Computed values

With r2SCAN meta-GGA, we obtain for Nb1 Ru2 Ta2 W1 (Cmmm) (P = 5 GPa) a largest Ta–ligand distance in the first coordination shell of 2.729 Å and a relative volume variation of -1.828 %.